DFT results

1. silica (SiO2) (space group P3121), α-quartz prototype, biaxial tensile loading, ε_xx = ε_yy, σ_zz = 0, z ⊥ (10-10): r2SCAN separation of the silicon–oxygen neighbours most extended by the load when biaxially strained by 6% 1.630 Å, separation of the silicon–oxygen neighbours most extended by the load when biaxially strained by 6.2% 1.633 Å, separation of the silicon–oxygen neighbours most extended by the load when biaxially strained by 6.5% 1.635 Å, separation of the silicon–oxygen neighbours most extended by the load when biaxially strained by 7% 1.639 Å, separation of the silicon–oxygen neighbours most extended by the load when biaxially strained by 8% 1.647 Å, separation of the silicon–oxygen neighbours most extended by the load when biaxially strained by 10% 1.665 Å